RuO4 adsorbed on a full inhibitor layer of pivalic acid (bound by tBuCOOH → C5H9O2* + ½ H2; 3.8 per nm²), less one molecule per cell, on bare Ru(0001) (1.57 nm² cell, gas at 10 Pa) was studied in transition-state theory on r2SCAN+rVV10 (remark: not checked against measurements; the inhibitors move aside, over an unknown barrier; with estimated vibrations), where its log₁₀ of the equilibrium fractional surface coverage of the undissociated molecule at 250 °C, reactions excluded equals 0.0.

An O atom (bonded to 3 In and 2 Zn; to 3 In and 1 Zn without the defect; 3.35 Å from the defect) at an O vacancy (charge 0; the missing O was bonded to 2 In and 2 Zn; nearest metals In at 1.7 Å, Zn at 2.3 Å, In at 2.5 Å, Zn at 2.6 Å and Zn at 3.1 Å) in amorphous In-Zn oxide (In:Zn = 1:3) was studied in LAK on r2SCAN geometries (remark: such values missed their lab check; a learned potential made the glass; it may ionize in a larger cell; includes a lasting rearrangement of the glass), where its ¹⁷O quadrupole coupling constant (C_Q) equals 4.33 MHz.

Within r2SCAN+rVV10, the 180° ferroelectric domain wall parallel to (010) in the polar orthorhombic (Pca2_1) phase of ZrO2 (at -2% biaxial strain transverse to the polar axis, keeping the tetragonal pattern with the polar layers in register) is found to have a d_mean(Zr) inside a domain of 2.143 angstrom, a mean bond length d_av of Zr in the domain-wall layer of 2.218 angstrom and an average bond distance around Zr in the transition state of domain-wall migration of 2.219 angstrom.

A C atom (bonded to N and 2 C; C-N 1.35 Å, C-C 1.40 to 1.41 Å) of intact adsorbed benzotriazole on surface-hydroxylated m-HfO2(-111) (2.3 OH_t and 2.3 OH_br per nm²) (areal coverage of 0.76 per square nanometer) was studied in r2SCAN ΔSCF on r2SCAN+rVV10 geometries (remark: not checked against measurements), where its core-level C 1s binding-energy shift (relative to C bonded to N and 2 C in gaseous benzotriazole, 1.36, 1.39 and 1.41 Å from its heavy neighbours) equals -0.46 eV, its initial-state part of the C 1s shift (relative to C bonded to N and 2 C in gaseous benzotriazole, 1.36, 1.39 and 1.41 Å from its heavy neighbours) equals 0.57 eV and its final-state (screening) part of the C 1s shift (relative to C bonded to N and 2 C in gaseous benzotriazole, 1.36, 1.39 and 1.41 Å from its heavy neighbours) equals -1.03 eV.

Within r2SCAN+rVV10//rev-vdW-DF2, SiH2Cl2 adsorbed on Si/Ti-terminated Ti5Si3(0001) (remark: the same calculation in rev-vdW-DF2 missed its lab check on binding energies; run without spin, with rev-vdW-DF2's change with spin added; the program warned about an electronic state; some starts fell apart, so it may be short-lived) is found to have a harmonic Gibbs free energy of adsorption at 10 Pa and 200 °C of -1.53 eV, a harmonic Gibbs free energy of adsorption at 10 Pa and 300 °C of -1.26 eV and a harmonic Gibbs free energy of adsorption at 10 Pa and 400 °C of -1.00 eV.

the gas-phase reaction PtCl2 → PtCl + Cl was studied in a collision-limit estimate on ωB97M-V//PBE0-D3(BJ) (remark: not checked against measurements; spin-orbit coupling is treated only roughly; the program warned about an electronic state), where its log10 of an upper bound on the high-pressure rate constant in s⁻¹ at 200 °C equals -19.0, its log10 of an upper bound on the high-pressure rate constant in s⁻¹ at 300 °C equals -12.7 and its log10 of an upper bound on the high-pressure rate constant in s⁻¹ at 400 °C equals -8.3.

Within PBE0-D3(BJ)/SMD//B3LYP-D4, the reaction of the F⁻ anion with SiH(GeH3)(OH)–GeH3 (model compound for SiGe) that cleaves the Si–Ge linkage in water (3 additional explicit water molecules, 1 M etchant, associative mechanism) (remark: this method missed its lab check) is found to have a Gibbs energy change ΔG for forming the prereaction complex from the separated reactants at 25 °C of 17.7 kJ/mol, a free energy of the Si–F bond-forming transition state TS1 relative to the isolated reactants at 25 °C of 43.4 kJ/mol, a Gibbs free energy of the first intermediate (adduct) relative to the separated reactants at 25 °C of 30.3 kJ/mol, a G(TS2) − G(separated reactants) for the Si–Ge bond-breaking step at 25 °C of 41.4 kJ/mol, a relative Gibbs energy ΔG of INT2 (bond cleaved, incoming group bound to the central atom, 25 °C, separated reactants as zero) of 36.5 kJ/mol and a ΔG(TS3, H transfer) vs. separated reactants at 25 °C of 40.8 kJ/mol.

Within r²SCAN, an O atom (bonded to 2 In and 1 Zn at 1.94 to 2.07 Å) in low-density a-InGaZnO4 model with ρ = 5.53 g·cm⁻³ (no defects, quench #5) (remark: such values missed their lab check; a learned potential made the glass) is found to have a ¹⁷O quadrupole coupling constant (C_Q) of 4.75 MHz and a η_Q of 0.07.

the reaction Ir(hfac)* + O* → Ir(CF3C(O)CC(CF3)O)* + OH* on Ir(111) (hfac: hexafluoroacetylacetonate) was studied in rev-vdW-DF2 (remark: the barrier may be too low, as DFT didn't follow the whole path), where its C-H bond length in the transition state (breaking bond) equals 1.59 angstrom, its d_TS(H-O), forming bond equals 1.11 angstrom, its modulus of the imaginary harmonic frequency of the transition structure on a rigid slab equals 499 cm-1, its net Bader charge of the adsorbate at the transition state equals -0.78 e and its zero-point energy correction to the forward activation energy equals -0.18 eV.

the gas-phase reaction Y(iBu)3 → Y(iBu)2 + iBu was studied in a collision-limit estimate on CCSD(T)//PBE0-D3(BJ) (remark: not checked against measurements), where its log10 of an upper bound on the high-pressure rate constant in s⁻¹ at 200 °C equals -12.0, its log10 of an upper bound on the high-pressure rate constant in s⁻¹ at 300 °C equals -6.3 and its log10 of an upper bound on the high-pressure rate constant in s⁻¹ at 400 °C equals -2.3.

Within HSE06 + Boltzmann transport with a constant mean free path, delta-Al3Pd2 (relaxed using the r2SCAN functional) (remark: not checked against measurements) is found to have an orbital MR (B ⊥ I, Bλ = 100 T nm, three-axis average) of 0.91 %, an orbital MR (B ⊥ I, Bλ = 1000 T nm, three-axis average) of 27 %, a longitudinal orbital MR ratio [ρ(B) − ρ(0)]/ρ(0) at Bℓ = 100 T nm, three-axis mean of 0.41 % and a longitudinal orbital MR ratio [ρ(B) − ρ(0)]/ρ(0) at Bℓ = 1000 T nm, three-axis mean of 7.7 %.

Within HSE06 on r2SCAN geometries, the inclusion of four cubically stacked layers on (0001) in ZnO (P63mc) (both faces together) (remark: not checked against measurements) is found to have a fault energy per unit area of 163 mJ/m².

The reaction NH2* + BuCCH → C6H9* + NH3 (BuCCH = 1-hexyne) on a-Si3N4 slab terminated by NH2 (4.3 nm⁻²) and NH (4.3 nm⁻²) (1.16 nm² periodic slab, gas held at 10 Pa) was studied in transition-state theory on rev-vdW-DF2//r2SCAN+rVV10 (remark: this method missed its lab check on sticking probabilities; its edge-sharing tetrahedra may be unusually reactive; one patch of a glass that a learned potential made; the slab has a lower form; with estimated vibrations), where its log10 of the net turnover frequency in s⁻¹ at 150 °C, neglecting competing reactions equals -15.9, its log10 of the net turnover frequency in s⁻¹ at 250 °C, neglecting competing reactions equals -13.0, its log10 of the net turnover frequency in s⁻¹ at 350 °C, neglecting competing reactions equals -11.1 and its log10 of the net turnover frequency in s⁻¹ at 450 °C, neglecting competing reactions equals -9.6.

Ruthenium in an interstitial position (Ru_i) in orthorhombic GeSe was studied in r2SCAN+rVV10 with HSE06 band edges (remark: a lower state may be missing; a charge may not be stable; unreliable, as a larger cell changes the relaxation energy greatly), where its average phonon energy for hole capture in charge state -1 equals 17 meV.

Within r2SCAN on HSE06 geometries, Ge on Al's site next to a vacancy of Al in alpha-Al2O3 (R-3c) (charge +1, spin 3/2, about C3 symmetry, nucleus: Al with 6 O at 1.79 to 2.04 Å, 1.94 Å from the atom with the most spin, mean of 3 alike) (remark: a state with opposed spins is lower; the ground state is unsure; the sign means little, as η is near 1) is found to have a quadrupole coupling constant C_Q(²⁷Al) of 2.67 MHz.

a single N-for-O substitution in an amorphous oxide with cation composition In:Ga:Zn = 3:1:2 (on the oxygen site formerly bound to gallium at 1.88 Å, zinc at 1.98 Å and indium at 2.11 and 2.27 Å) was studied in HSE06 (relaxed in HSE06) (remark: a learned potential made the glass; not checked against measurements, and a related check on crystals missed; one site in one model; may include the glass's own relaxation; a lower form of another sort isn't counted), where its (+1/0) thermodynamic transition level below the conduction band edge equals 0.47 eV, its (0/−1) thermodynamic transition level below the conduction band edge equals 1.43 eV, its (+1/0) thermodynamic transition level above the valence band edge equals 1.75 eV and its (0/−1) thermodynamic transition level above the valence band edge equals 0.79 eV.